Simulation summary

aqueous cleavage of the Si-P bond of SiH2(OH)-PH2 (a cluster model of phosphorus-doped silicon) by OH⁻ with N(CH3)4⁺, associative reaction path, 1 M etchant as a preformed complex, 3 added explicit waters | r2SCAN-D4/SMD//B3LYP-D4 (remark: this method missed its lab check) | Gibbs energy of the reactant complex relative to the separated reactants (25 °C) -22.6 kJ/mol | Gibbs energy of the first transition state relative to the separated reactants (Si-O forms and H transfer, 25 °C) 32.8 kJ/mol | Gibbs energy of the first intermediate relative to the separated reactants (adduct, 25 °C) -1.6 kJ/mol | Gibbs energy of the second intermediate relative to the separated reactants (with the bond broken and a new group on the center, 25 °C) -30.9 kJ/mol | Gibbs energy of the third transition state relative to the separated reactants (H transfer, 25 °C) -35.2 kJ/mol | Gibbs energy of the product complex relative to the separated reactants (25 °C) -81.2 kJ/mol
oxidation of the Si-Ge linkage of the cluster Si(GeH3)3-GeH3, modelling SiGe, by aqueous CH₃COOOH in the presence of HF, 1 mol dm⁻³ preassociated etchant, 3 further water molecules treated explicitly, oxidation in one elementary step | PBE0-D3(BJ)/SMD//B3LYP-D4 (remark: this method missed its lab check) | Gibbs energy of the reactant complex relative to the separated reactants (25 °C) 19.1 kJ/mol | Gibbs energy of the transition state relative to the separated reactants (Si-O forms, Ge-O forms, Si-Ge breaks, O-O breaks and 3 H transfers, 25 °C) 117.1 kJ/mol | Gibbs energy of the product complex relative to the separated reactants (25 °C) -368.3 kJ/mol